Calculated properties

When Y substituting for Hf paired with an O vacancy at the 180° domain wall on (100) in polar orthorhombic (Pca2₁) Hf0.5Zr0.5O2 (flipped tetragonal pattern, in-register polar layers, cation layers alternate along c, pair at (0, 0, 0) and (-0.25, -0.25, 0.25) of nonpolar parent cell, total charge +1, O site CN 3, DW area 51 Å²/pair) is calculated with PBEsol on r2SCAN+rVV10 geometries (remark: not checked against measurements; the wall doesn't stay at some places; the wall slides freely from some places; the wall is held partway through a step, so it depends on the defects' spacing; uncorrected for its images' field, which can attract the wall), the defect–domain-wall binding energy (positive = attractive) is 1.009 eV.
When Al substituting for Hf paired with an O vacancy at the 180° domain wall on (110) in polar orthorhombic (Pca2₁) Hf0.5Zr0.5O2 (flipped tetragonal pattern, in-register polar layers, cation layers alternate along c, pair at (0, 0, 0) and (0.25, -0.25, 0.25) of nonpolar parent cell, total charge +1, O site CN 3, DW area 74 Å²/pair) is calculated with HSE06 on r2SCAN+rVV10 geometries (remark: not checked against measurements; uncorrected for its images' field, which can attract the wall), the defect–domain-wall binding energy (positive = attractive) is 0.736 eV and the energy difference between the two domains (absolute value) is 0.001 eV.
We ran LDA on r2SCAN+rVV10 geometries on the N-for-O substitution at a (11-20)-plane 180° domain wall in the R3c phase of LiNbO3 (Y wall, defect charge -1 e, site (0.625, 0.875, 0.25) of the paraelectric rhombohedral parent cell, A_wall = 82 Å² per defect) (remark: not checked against measurements; the two domains differ here, though by symmetry they shouldn't; uncorrected for its images' field, which can attract the wall) and found that its defect–domain-wall binding energy (positive = attractive) is -0.008 eV and its energy difference between the two domains (absolute value) is 0.029 eV.
We ran r2SCAN+rVV10 on Y substituting for Hf paired with an O vacancy at the 180° domain wall on (010) in polar orthorhombic (Pca2₁) HfO2 (Pbca-like wall with tetragonal mode reversed and polar layers in registry, q = +1, defect pair at (0, 0, 0) and (0.25, -0.25, 0.25) in the nonpolar parent cell, 3-fold coordinated O site, one pair per 53 Å² of wall) (remark: not checked against measurements; uncorrected for its images' field, which can attract the wall) and found that its defect–domain-wall binding energy (positive = attractive) is 0.026 eV and its energy difference between the two domains (absolute value) is 0.000 eV.
We ran r2SCAN+rVV10 on an O vacancy at the 180° domain wall on (110) in polar orthorhombic (Pca2₁) HfO2 (with the tetragonal pattern reversed and the polar layers in register, charge 0, defect at (0.25, 0.75, 0.25) of the non-polar parent's cell, 3-fold O site, one defect per 73 Å² of wall) (remark: not checked against measurements) and found that its defect–domain-wall binding energy (positive = attractive) is 0.308 eV and its energy difference between the two domains (absolute value) is 0.002 eV.
When a proton bound to O at the 180° domain wall on (11-20) in R3c LiTaO3 (Y wall, defect charge +1 e, site (0.25, 0.625, 0.875) of the paraelectric rhombohedral parent cell, A_wall = 81 Å² per defect) is calculated with HSE06 on r2SCAN+rVV10 geometries (remark: not checked against measurements; a deeper place may be missing; uncorrected for its images' field, which can attract the wall), the defect–domain-wall binding energy (positive = attractive) is 0.088 eV.
When a proton bound to O at the 180° domain wall on (100) in tetragonal BaTiO3 (film lattice parameters a and b pinned to SrTiO3, defect charge +1, on site (0, 0.5, 0.5) of the non-polar prototype cell, one defect in every 65 Å² of wall plane) is calculated with r2SCAN+rVV10 (remark: not checked against measurements; uncorrected for its images' field, which can attract the wall), the defect–domain-wall binding energy (positive = attractive) is 0.012 eV and the energy difference between the two domains (absolute value) is 0.000 eV.
We ran LDA on r2SCAN+rVV10 geometries on Sc in place of Hf at the 180° domain wall on (100) in polar orthorhombic (Pca21) Hf0.5Zr0.5O2 (with the tetragonal pattern reversed and the polar layers in register, cations ordered in planes that alternate along c, charge -1, defect at (0, 0, 0) of the non-polar parent's cell, one defect per 51 Å² of wall) (remark: not checked against measurements; uncorrected for its images' field, which can attract the wall) and found that its defect–domain-wall binding energy (positive = attractive) is 0.065 eV and its energy difference between the two domains (absolute value) is 0.003 eV.
When magnesium substituted for titanium at the head-to-tail 90° (101) domain boundary in tetragonal PbTiO3 (defect charge -2, position (0.5, 0.5, 0.5) in the cell of the nonpolar reference structure, wall area per defect 89 Å²) is calculated with PBEsol on r2SCAN+rVV10 geometries (remark: not checked against measurements; the periodic cell distorts the wall's potential step; uncorrected for its images' field, which can attract the wall), the defect–domain-wall binding energy (positive = attractive) is 0.132 eV and the energy difference between the two domains (absolute value) is 0.002 eV.
When nitrogen substituted on the oxygen site at the 180° domain wall on (010) in ferroelectric Pca2_1 HfO2 (with the tetragonal pattern kept and the polar layers in register, at -1% biaxial strain across the polar axis, charge -1, defect at (0.25, 0.25, 0.25) of the non-polar parent's cell, 4-fold O site, one defect per 53 Å² of wall) is calculated with r2SCAN+rVV10 (remark: not checked against measurements; uncorrected for its images' field, which can attract the wall), the defect–domain-wall binding energy (positive = attractive) is 0.006 eV and the energy difference between the two domains (absolute value) is 0.000 eV.
We ran HSE06 on r2SCAN+rVV10 geometries on wurtzite AlN with a pair of Sc atoms on Al sites at the 180° domain wall on (10-10) (zigzag IDB*, q = 0, defect sites (0.333, 0.667, 0) and (-0.667, -0.333, 0) in the nonpolar parent cell, 1 defect per 93 Å²) (remark: not checked against measurements) and found that its defect–domain-wall binding energy (positive = attractive) is 0.065 eV and its energy difference between the two domains (absolute value) is 0.000 eV.
When oxygen substituting for nitrogen at the 180-degree domain wall on (11-20) in wurtzite AlN (armchair inversion domain boundary, charge state +1, one defect per 107 Å² of wall area) is calculated with r2SCAN on r2SCAN+rVV10 geometries (remark: not checked against measurements; uncorrected for its images' field, which can attract the wall), the defect–domain-wall binding energy (positive = attractive) is 0.108 eV and the energy difference between the two domains (absolute value) is 0.000 eV.
We ran LDA on r2SCAN+rVV10 geometries on Zr in place of Hf at the 180° domain wall on (010) in polar orthorhombic (Pca21) Hf0.5Zr0.5O2 (with the tetragonal pattern kept and the polar layers in register, cations ordered in planes that alternate along c, charge 0, defect at (0, 0, 0) of the non-polar parent's cell, one defect per 53 Å² of wall) (remark: not checked against measurements) and found that its defect–domain-wall binding energy (positive = attractive) is 0.022 eV and its energy difference between the two domains (absolute value) is 0.000 eV.
When Nb in place of Hf at the 180° domain wall on (010) in polar orthorhombic (Pca21) HfO2 (with the tetragonal pattern reversed and the polar layers in register, which is locally Pbca, charge +1, defect at (0, 0, 0) of the non-polar parent's cell, one defect per 53 Å² of wall) is calculated with r2SCAN+rVV10 (remark: not checked against measurements; uncorrected for its images' field, which can attract the wall), the defect–domain-wall binding energy (positive = attractive) is -0.004 eV and the energy difference between the two domains (absolute value) is 0.000 eV.
When yttrium substituting for aluminum at the 180-degree domain wall on (21-30) in wurtzite AlN (IDB*, 1 kink/2½ cells, kinks shift with the DW step, ε_biaxial = +2% ⊥ polar axis, q = 0, 1 defect/82 Å² of DW) is calculated with HSE06 on r2SCAN+rVV10 geometries (remark: not checked against measurements), the defect–domain-wall binding energy (positive = attractive) is 0.153 eV and the energy difference between the two domains (absolute value) is 0.000 eV.
When Be in place of Al at the 180° domain wall on (10-10) in wurtzite AlN (the zigzag inversion boundary IDB*, charge -1, one defect per 93 Å² of wall) is calculated with r2SCAN+rVV10 (remark: not checked against measurements; uncorrected for its images' field, which can attract the wall), the defect–domain-wall binding energy (positive = attractive) is 0.159 eV and the energy difference between the two domains (absolute value) is 0.000 eV.
We ran HSE06 on r2SCAN+rVV10 geometries on carbon substituting for nitrogen at the 180-degree domain wall on (21-30) in wurtzite AlN (IDB*, 1 kink/2½ cells, kinks shift with the DW step, ε_biaxial = -2% ⊥ polar axis, q = -1, 1 defect/81 Å² of DW) (remark: not checked against measurements; uncorrected for its images' field, which can attract the wall) and found that its defect–domain-wall binding energy (positive = attractive) is 0.011 eV and its energy difference between the two domains (absolute value) is 0.000 eV.
We ran r2SCAN on r2SCAN+rVV10 geometries on a (10-10) 180° domain wall decorated with an oxygen vacancy in wurtzite ZnO (IDB*-type inversion domain wall (zigzag), defect in the +2 charge state, areal defect density 1/201 Å⁻²) (remark: not checked against measurements; uncorrected for its images' field, which can attract the wall) and found that its defect–domain-wall binding energy (positive = attractive) is 0.270 eV and its energy difference between the two domains (absolute value) is 0.002 eV.
When the F-for-O substitution at a (11-20)-plane 180° domain wall in the R3c phase of LiNbO3 (Y wall, defect charge +1 e, site (0.25, 0.625, 0.875) of the paraelectric rhombohedral parent cell, A_wall = 82 Å² per defect) is calculated with HSE06 on r2SCAN+rVV10 geometries (remark: not checked against measurements; uncorrected for its images' field, which can attract the wall), the defect–domain-wall binding energy (positive = attractive) is -0.020 eV and the energy difference between the two domains (absolute value) is 0.017 eV.
We ran PBEsol on r2SCAN+rVV10 geometries on Mg in place of Al paired with a vacancy of N at the 180° domain wall on (10-10) in wurtzite AlN (the zigzag inversion boundary IDB*, charge +2, defect at (0.333, 0.667, 0) and (-0.333, 0.333, 0) of the non-polar parent's cell, one defect per 93 Å² of wall) (remark: not checked against measurements; uncorrected for its images' field, which can attract the wall) and found that its defect–domain-wall binding energy (positive = attractive) is 0.565 eV and its energy difference between the two domains (absolute value) is 0.000 eV.
When boron substituting for aluminum at the 180-degree domain wall on (21-30) in wurtzite AlN (IDB*, 1 kink/2½ cells, kinks shift with the DW step, ε_biaxial = +4% ⊥ polar axis, q = 0, 1 defect/83 Å² of DW) is calculated with HSE06 on r2SCAN+rVV10 geometries (remark: not checked against measurements), the defect–domain-wall binding energy (positive = attractive) is 0.214 eV and the energy difference between the two domains (absolute value) is 0.000 eV.
We ran LDA on r2SCAN+rVV10 geometries on Ta in place of Al at the 180° domain wall on (10-10) in wurtzite AlN (the zigzag inversion boundary IDB*, charge +2, one defect per 93 Å² of wall) (remark: not checked against measurements; uncorrected for its images' field, which can attract the wall) and found that its defect–domain-wall binding energy (positive = attractive) is 0.112 eV and its energy difference between the two domains (absolute value) is 0.000 eV.
We ran LDA on r2SCAN+rVV10 geometries on Ta in place of Ti at the 180° domain wall on (100) in tetragonal PbTiO3 (with a and b clamped to SrTiO3, charge +1, defect at (0.5, 0.5, 0.5) of the non-polar parent's cell, one defect per 65 Å² of wall) (remark: not checked against measurements; uncorrected for its images' field, which can attract the wall) and found that its defect–domain-wall binding energy (positive = attractive) is 0.037 eV and its energy difference between the two domains (absolute value) is 0.002 eV.